DFT results

| Crystal | Space group | Case | Theory | Remark | Result |
|---|---|---|---|---|---|
| Al | Fm-3m | brittle cleavage along a (111) sheet of In solutes occupying Al lattice sites, Γ_In = 3.63 nm⁻² (1 per 4 primitive 2D cells), cell charge q = 0, cleaved between atomic planes spaced by 2.30 Å | r2SCAN meta-GGA | - | normal traction T<sub>n</sub> at rigid opening δ = 0.25 Å 8.66 GPa; normal traction T<sub>n</sub> at rigid opening δ = 0.45 Å 10.5 GPa; normal traction T<sub>n</sub> at rigid opening δ = 0.65 Å 9.88 GPa; normal traction T<sub>n</sub> at rigid opening δ = 0.9 Å 8.09 GPa; normal traction T<sub>n</sub> at rigid opening δ = 1.4 Å 4.84 GPa; normal traction T<sub>n</sub> at rigid opening δ = 2.2 Å 2.18 GPa |
| Co | P6<sub>3</sub>/mmc | brittle cleavage along a (0001) sheet of Re solutes occupying Co lattice sites, Γ_Re = 4.78 nm⁻² (1 per 4 primitive 2D cells), cell charge q = 0, cleaved between atomic planes spaced by 1.98 Å | DFT (PBEsol) | - | normal traction T<sub>n</sub> at rigid opening δ = 2.2 Å 6.05 GPa |
| Si2 W1 | I4/mmm | decohesion between adjacent (112) planes, C11b, Si termination on both faces, layer spacing 0.67 Å at the cleavage plane | r2SCAN meta-GGA | - | normal traction T<sub>n</sub> at rigid opening δ = 0.15 Å 22.3 GPa; normal traction T<sub>n</sub> at rigid opening δ = 0.3 Å 35.5 GPa; normal traction T<sub>n</sub> at rigid opening δ = 0.45 Å 42.6 GPa; normal traction T<sub>n</sub> at rigid opening δ = 0.6 Å 45.4 GPa; normal traction T<sub>n</sub> at rigid opening δ = 0.67 Å 45.6 GPa; normal traction T<sub>n</sub> at rigid opening δ = 0.8 Å 44.5 GPa |
| F2 Mg1 | P4<sub>2</sub>/mnm | decohesion between adjacent (001) planes, tetragonal rutile structure, split between adjacent atomic planes spaced 1.52 Å apart, each face exposing both magnesium and fluorine | r2SCAN meta-GGA | - | normal traction T<sub>n</sub> at rigid opening δ = 0.15 Å 13.1 GPa; normal traction T<sub>n</sub> at rigid opening δ = 0.3 Å 19.4 GPa; normal traction T<sub>n</sub> at rigid opening δ = 0.45 Å 21.4 GPa; normal traction T<sub>n</sub> at rigid opening δ = 0.49 Å 21.5 GPa; normal traction T<sub>n</sub> at rigid opening δ = 0.6 Å 21.1 GPa; normal traction T<sub>n</sub> at rigid opening δ = 0.8 Å 18.7 GPa |
| Al3 Ti1 | I4/mmm | decohesion between adjacent (001) planes, D022 structure, cut between atomic planes 2.14 Å apart, with Al outermost on one side and Ti and Al on the other | r2SCAN meta-GGA | r2SCAN probably overstates the clean faces' magnetism | normal traction T<sub>n</sub> at rigid opening δ = 0.15 Å 11.1 GPa; normal traction T<sub>n</sub> at rigid opening δ = 0.3 Å 18.2 GPa; normal traction T<sub>n</sub> at rigid opening δ = 0.45 Å 22.2 GPa; normal traction T<sub>n</sub> at rigid opening δ = 0.6 Å 24.0 GPa; normal traction T<sub>n</sub> at rigid opening δ = 0.68 Å 24.2 GPa; normal traction T<sub>n</sub> at rigid opening δ = 0.8 Å 23.8 GPa |
| Ag | Fm-3m | brittle cleavage along a (111) sheet of Cu solutes occupying Ag lattice sites, Γ_Cu = 3.42 nm⁻² (1 per 4 primitive 2D cells), cell charge q = 0, cleaved between atomic planes spaced by 2.37 Å | r2SCAN meta-GGA | - | normal traction T<sub>n</sub> at rigid opening δ = 2.2 Å 2.82 GPa |
| InAs | F-43m | cleavage on the (110) plane, cut between atomic planes 2.16 Å apart, with In and As outermost on both sides | r2SCAN meta-GGA | - | normal traction T<sub>n</sub> at rigid opening δ = 0.15 Å 6.05 GPa; normal traction T<sub>n</sub> at rigid opening δ = 0.3 Å 9.66 GPa; normal traction T<sub>n</sub> at rigid opening δ = 0.45 Å 11.6 GPa; normal traction T<sub>n</sub> at rigid opening δ = 0.6 Å 12.3 GPa; normal traction T<sub>n</sub> at rigid opening δ = 0.65 Å 12.2 GPa; normal traction T<sub>n</sub> at rigid opening δ = 0.8 Å 12.0 GPa |
| MgO | Fm-3m | cleavage on the (311) plane, cut between atomic planes 0.63 Å apart, with O outermost on one side and Mg on the other | r2SCAN meta-GGA | - | normal traction T<sub>n</sub> at rigid opening δ = 0.15 Å 20.7 GPa; normal traction T<sub>n</sub> at rigid opening δ = 0.3 Å 32.2 GPa; normal traction T<sub>n</sub> at rigid opening δ = 0.45 Å 38.5 GPa; normal traction T<sub>n</sub> at rigid opening δ = 0.6 Å 41.4 GPa; normal traction T<sub>n</sub> at rigid opening δ = 0.8 Å 42.3 GPa; normal traction T<sub>n</sub> at rigid opening δ = 1.05 Å 40.7 GPa |
| Si | Fd-3m | decohesion between adjacent (210) planes, cut across the 0.61 Å interlayer gap | r2SCAN meta-GGA | - | normal traction T<sub>n</sub> at rigid opening δ = 1.4 Å 20.2 GPa; normal traction T<sub>n</sub> at rigid opening δ = 1.9 Å 8.06 GPa; normal traction T<sub>n</sub> at rigid opening δ = 2.6 Å 2.59 GPa; normal traction T<sub>n</sub> at rigid opening δ = 3.6 Å 0.44 GPa |
| Al1 N1 | P6<sub>3</sub>mc | decohesion between adjacent (01-12) planes, wurtzite structure, a corrugated cut whose sides interlock by 0.61 Å, with N outermost on both sides | r2SCAN meta-GGA | this cut was chosen for its relaxed work, and a flat one may break fewer bonds | normal traction T<sub>n</sub> at rigid opening δ = 1.05 Å 52.8 GPa; normal traction T<sub>n</sub> at rigid opening δ = 1.4 Å 38.9 GPa; normal traction T<sub>n</sub> at rigid opening δ = 1.9 Å 12.3 GPa; normal traction T<sub>n</sub> at rigid opening δ = 2.6 Å 5.92 GPa; normal traction T<sub>n</sub> at rigid opening δ = 3.6 Å 1.89 GPa |
| Ir | Fm-3m | decohesion at a (111) layer of interstitial hydrogen atoms, Γ_H = 3.91 nm⁻² (1 per 4 primitive 2D cells), cell charge q = 0, cleaved between atomic planes spaced by 2.22 Å | r2SCAN meta-GGA | - | normal traction T<sub>n</sub> at rigid opening δ = 2.2 Å 3.36 GPa |
| Al2 Au1 | Fm-3m | decohesion between adjacent (100) planes, fluorite structure, cleaved between atomic planes 1.50 Å apart, one face Al-terminated and the other Au-terminated | r2SCAN meta-GGA | - | normal traction T<sub>n</sub> at rigid opening δ = 1.05 Å 18.4 GPa; normal traction T<sub>n</sub> at rigid opening δ = 1.4 Å 15.0 GPa; normal traction T<sub>n</sub> at rigid opening δ = 1.9 Å 8.64 GPa; normal traction T<sub>n</sub> at rigid opening δ = 2.6 Å 3.46 GPa; normal traction T<sub>n</sub> at rigid opening δ = 3.6 Å 0.87 GPa |
| As1 Ga1 | F-43m | decohesion at a (110) layer of interstitial hydrogen atoms, cleavage between two atomic planes spaced 2.00 Å, exposing Ga and As on each face, electrically neutral cell, H areal density in the plane 8.8 atoms/nm² or 2 per primitive mesh | r2SCAN meta-GGA | the guests' form in the crystal is probably only metastable | normal traction T<sub>n</sub> at rigid opening δ = 2.2 Å 2.74 GPa |
| Ru | P6<sub>3</sub>/mmc | decohesion at a (0001) layer of interstitial oxygen atoms, Γ_O = 3.95 nm⁻² (1 per 4 primitive 2D cells), cell charge q = 0, cleaved between atomic planes spaced by 2.13 Å | r2SCAN meta-GGA | - | normal traction T<sub>n</sub> at rigid opening δ = 2.2 Å 3.92 GPa |
| Cu | Fm-3m | brittle cleavage along a (111) sheet of Rh solutes occupying Cu lattice sites, Γ_Rh = 4.52 nm⁻² (1 per 4 primitive 2D cells), cell charge q = 0, cleaved between atomic planes spaced by 2.06 Å | r2SCAN meta-GGA | - | normal traction T<sub>n</sub> at rigid opening δ = 0.25 Å 20.2 GPa; normal traction T<sub>n</sub> at rigid opening δ = 0.45 Å 23.9 GPa; normal traction T<sub>n</sub> at rigid opening δ = 0.65 Å 22.6 GPa; normal traction T<sub>n</sub> at rigid opening δ = 0.9 Å 18.6 GPa; normal traction T<sub>n</sub> at rigid opening δ = 1.4 Å 10.7 GPa; normal traction T<sub>n</sub> at rigid opening δ = 2.2 Å 3.90 GPa |
| Ge1 Te1 | R3m | decohesion between adjacent (11-20) planes, polar rhombohedral structure, cut between atomic planes 2.09 Å apart, with Ge and Te outermost on both sides | r2SCAN meta-GGA | - | normal traction T<sub>n</sub> at rigid opening δ = 1.4 Å 3.98 GPa; normal traction T<sub>n</sub> at rigid opening δ = 1.9 Å 2.15 GPa; normal traction T<sub>n</sub> at rigid opening δ = 2.6 Å 0.85 GPa; normal traction T<sub>n</sub> at rigid opening δ = 3.6 Å 0.27 GPa |
| TiSi2 | Fddd | cleavage on the (011) plane, C54 structure, axes b < a < c, cut between atomic planes 2.08 Å apart, with Ti and Si outermost on both sides | r2SCAN meta-GGA | r2SCAN probably overstates the clean faces' magnetism | normal traction T<sub>n</sub> at rigid opening δ = 1.05 Å 22.3 GPa; normal traction T<sub>n</sub> at rigid opening δ = 1.4 Å 13.8 GPa; normal traction T<sub>n</sub> at rigid opening δ = 1.9 Å 6.44 GPa; normal traction T<sub>n</sub> at rigid opening δ = 2.6 Å 2.21 GPa; normal traction T<sub>n</sub> at rigid opening δ = 3.6 Å 0.53 GPa |
| Ba1 O3 Ti1 | P4mm | decohesion between adjacent (100) planes, tetragonal perovskite structure, cut between atomic planes 1.99 Å apart, with Ti and O outermost on one side and Ba and O on the other | r2SCAN meta-GGA | in r2SCAN the structure is unstable, or nearly so, even before it's strained | normal traction T<sub>n</sub> at rigid opening δ = 0.15 Å 12.0 GPa; normal traction T<sub>n</sub> at rigid opening δ = 0.3 Å 16.9 GPa; normal traction T<sub>n</sub> at rigid opening δ = 0.45 Å 18.2 GPa; normal traction T<sub>n</sub> at rigid opening δ = 0.6 Å 17.7 GPa; normal traction T<sub>n</sub> at rigid opening δ = 0.8 Å 15.5 GPa; normal traction T<sub>n</sub> at rigid opening δ = 1.05 Å 12.2 GPa |
| NbAl3 | I4/mmm | cleavage on the (110) plane, D022 structure, cut between atomic planes 1.35 Å apart, with Al outermost on one side and Nb and Al on the other | r2SCAN meta-GGA | r2SCAN probably overstates the clean faces' magnetism | normal traction T<sub>n</sub> at rigid opening δ = 0.15 Å 16.0 GPa; normal traction T<sub>n</sub> at rigid opening δ = 0.3 Å 25.5 GPa; normal traction T<sub>n</sub> at rigid opening δ = 0.45 Å 30.3 GPa; normal traction T<sub>n</sub> at rigid opening δ = 0.6 Å 32.0 GPa; normal traction T<sub>n</sub> at rigid opening δ = 0.65 Å 32.1 GPa; normal traction T<sub>n</sub> at rigid opening δ = 0.8 Å 31.2 GPa |
| Hf1 N1 | Fm-3m | decohesion between adjacent (100) planes, cleaved between atomic layers 2.26 Å apart, each surface terminated by both Hf and N | r2SCAN meta-GGA | - | normal traction T<sub>n</sub> at rigid opening δ = 1.4 Å 6.22 GPa; normal traction T<sub>n</sub> at rigid opening δ = 1.9 Å 3.18 GPa; normal traction T<sub>n</sub> at rigid opening δ = 2.6 Å 2.37 GPa; normal traction T<sub>n</sub> at rigid opening δ = 3.6 Å 1.72 GPa |
| Cl1 Na1 | Fm-3m | decohesion between adjacent (210) planes, cleaved between atomic layers 1.25 Å apart, each surface terminated by both Na and Cl | r2SCAN meta-GGA | - | normal traction T<sub>n</sub> at rigid opening δ = 0.15 Å 2.29 GPa; normal traction T<sub>n</sub> at rigid opening δ = 0.3 Å 3.49 GPa; normal traction T<sub>n</sub> at rigid opening δ = 0.45 Å 4.07 GPa; normal traction T<sub>n</sub> at rigid opening δ = 0.56 Å 4.03 GPa; normal traction T<sub>n</sub> at rigid opening δ = 0.6 Å 4.16 GPa; normal traction T<sub>n</sub> at rigid opening δ = 0.8 Å 3.93 GPa |
| Hf1 O2 | P2<sub>1</sub>/c | decohesion between adjacent (010) planes, baddeleyite polymorph, lattice parameters a < b < c, monoclinic angle 100°, split between atomic planes spaced by 0.08 Å to give two oxygen-terminated surfaces | r2SCAN meta-GGA | - | normal traction T<sub>n</sub> at rigid opening δ = 0.15 Å 25.5 GPa; normal traction T<sub>n</sub> at rigid opening δ = 0.3 Å 39.9 GPa; normal traction T<sub>n</sub> at rigid opening δ = 0.45 Å 46.1 GPa; normal traction T<sub>n</sub> at rigid opening δ = 0.55 Å 47.0 GPa; normal traction T<sub>n</sub> at rigid opening δ = 0.6 Å 46.8 GPa; normal traction T<sub>n</sub> at rigid opening δ = 0.8 Å 42.6 GPa |
| Ti | P6<sub>3</sub>/mmc | decohesion between adjacent (0001) planes, cut across the 2.32 Å interlayer gap | r2SCAN meta-GGA | in r2SCAN the structure is unstable, or nearly so, even before it's strained; r2SCAN probably overstates the clean faces' magnetism | normal traction T<sub>n</sub> at rigid opening δ = 0.15 Å 8.00 GPa; normal traction T<sub>n</sub> at rigid opening δ = 0.3 Å 14.2 GPa; normal traction T<sub>n</sub> at rigid opening δ = 0.45 Å 18.5 GPa; normal traction T<sub>n</sub> at rigid opening δ = 0.6 Å 21.4 GPa; normal traction T<sub>n</sub> at rigid opening δ = 0.8 Å 23.3 GPa; normal traction T<sub>n</sub> at rigid opening δ = 0.95 Å 23.6 GPa |
| Cd1 Te1 | F-43m | decohesion between adjacent (111) planes, fracture surfaces ending in Cd and Te layers respectively, originally 2.84 Å apart | r2SCAN meta-GGA | - | normal traction T<sub>n</sub> at rigid opening δ = 0.15 Å 4.24 GPa; normal traction T<sub>n</sub> at rigid opening δ = 0.3 Å 6.54 GPa; normal traction T<sub>n</sub> at rigid opening δ = 0.45 Å 7.64 GPa; normal traction T<sub>n</sub> at rigid opening δ = 0.6 Å 8.01 GPa; normal traction T<sub>n</sub> at rigid opening δ = 0.64 Å 8.02 GPa; normal traction T<sub>n</sub> at rigid opening δ = 0.8 Å 7.84 GPa |
| Al1 Ir1 | Pm-3m | decohesion between adjacent (110) planes, cleaved between atomic layers 2.12 Å apart, each surface terminated by both Ir and Al | r2SCAN meta-GGA | - | normal traction T<sub>n</sub> at rigid opening δ = 0.15 Å 20.6 GPa; normal traction T<sub>n</sub> at rigid opening δ = 0.3 Å 30.3 GPa; normal traction T<sub>n</sub> at rigid opening δ = 0.45 Å 33.1 GPa; normal traction T<sub>n</sub> at rigid opening δ = 0.6 Å 32.4 GPa; normal traction T<sub>n</sub> at rigid opening δ = 0.8 Å 28.4 GPa; normal traction T<sub>n</sub> at rigid opening δ = 1.05 Å 22.2 GPa |
| Co1 Si2 | Fm-3m | decohesion between adjacent (100) planes, fluorite structure, cleaved between atomic planes 1.33 Å apart, one face Co-terminated and the other Si-terminated | r2SCAN meta-GGA | r2SCAN probably overstates the clean faces' magnetism | normal traction T<sub>n</sub> at rigid opening δ = 1.4 Å 20.8 GPa; normal traction T<sub>n</sub> at rigid opening δ = 1.9 Å 12.5 GPa; normal traction T<sub>n</sub> at rigid opening δ = 2.6 Å 4.96 GPa; normal traction T<sub>n</sub> at rigid opening δ = 3.6 Å 1.35 GPa |
| Mo | Im-3m | decohesion at a (100) layer of interstitial hydrogen atoms, 20.14 H atoms/nm² (2 per primitive in-plane cell), charge-neutral supercell, cleaved between atomic layers 1.58 Å apart | r2SCAN meta-GGA | r2SCAN probably overstates the clean faces' magnetism | normal traction T<sub>n</sub> at rigid opening δ = 0.25 Å 19.4 GPa; normal traction T<sub>n</sub> at rigid opening δ = 0.45 Å 27.4 GPa; normal traction T<sub>n</sub> at rigid opening δ = 0.65 Å 29.6 GPa; normal traction T<sub>n</sub> at rigid opening δ = 0.9 Å 27.0 GPa; normal traction T<sub>n</sub> at rigid opening δ = 1.4 Å 16.2 GPa; normal traction T<sub>n</sub> at rigid opening δ = 2.2 Å 3.70 GPa |
| Pt2 Si1 | I4/mmm | decohesion between adjacent (101) planes, cut between atomic planes 1.64 Å apart, with Pt outermost on both sides | r2SCAN meta-GGA | - | normal traction T<sub>n</sub> at rigid opening δ = 0.15 Å 15.7 GPa; normal traction T<sub>n</sub> at rigid opening δ = 0.3 Å 22.7 GPa; normal traction T<sub>n</sub> at rigid opening δ = 0.45 Å 24.6 GPa; normal traction T<sub>n</sub> at rigid opening δ = 0.6 Å 23.7 GPa; normal traction T<sub>n</sub> at rigid opening δ = 0.8 Å 20.6 GPa; normal traction T<sub>n</sub> at rigid opening δ = 1.05 Å 15.9 GPa |
| Pb1 S1 | Fm-3m | decohesion between adjacent (110) planes, cleaved between atomic layers 2.11 Å apart, each surface terminated by both Pb and S | r2SCAN meta-GGA | - | normal traction T<sub>n</sub> at rigid opening δ = 1.05 Å 6.36 GPa; normal traction T<sub>n</sub> at rigid opening δ = 1.4 Å 4.78 GPa; normal traction T<sub>n</sub> at rigid opening δ = 1.9 Å 2.85 GPa; normal traction T<sub>n</sub> at rigid opening δ = 2.6 Å 1.24 GPa; normal traction T<sub>n</sub> at rigid opening δ = 3.6 Å 0.35 GPa |
| CaF2 | Fm-3m | cleavage on the (211) plane, fluorite-type structure, cut between atomic planes 1.11 Å apart, with Ca and F outermost on both sides | r2SCAN meta-GGA | - | normal traction T<sub>n</sub> at rigid opening δ = 1.4 Å 10.1 GPa; normal traction T<sub>n</sub> at rigid opening δ = 1.9 Å 6.66 GPa; normal traction T<sub>n</sub> at rigid opening δ = 2.6 Å 3.52 GPa; normal traction T<sub>n</sub> at rigid opening δ = 3.6 Å 1.43 GPa |
| Sb2 Te3 | R-3m | decohesion between adjacent (0001) planes, tetradymite structure, cut between atomic planes 2.98 Å apart, with Te outermost on both sides | r2SCAN+rVV10 | - | normal traction T<sub>n</sub> at rigid opening δ = 1.05 Å 1.29 GPa; normal traction T<sub>n</sub> at rigid opening δ = 1.4 Å 1.12 GPa; normal traction T<sub>n</sub> at rigid opening δ = 1.9 Å 0.83 GPa; normal traction T<sub>n</sub> at rigid opening δ = 2.6 Å 0.52 GPa; normal traction T<sub>n</sub> at rigid opening δ = 3.6 Å 0.25 GPa |
| Fe | Im-3m | decohesion between adjacent (100) planes, cut across the 1.39 Å interlayer gap | DFT (PBEsol) | - | normal traction T<sub>n</sub> at rigid opening δ = 0.15 Å 19.7 GPa; normal traction T<sub>n</sub> at rigid opening δ = 0.3 Å 32.2 GPa; normal traction T<sub>n</sub> at rigid opening δ = 0.45 Å 38.8 GPa; normal traction T<sub>n</sub> at rigid opening δ = 0.6 Å 41.1 GPa; normal traction T<sub>n</sub> at rigid opening δ = 0.8 Å 39.1 GPa; normal traction T<sub>n</sub> at rigid opening δ = 1.05 Å 31.3 GPa |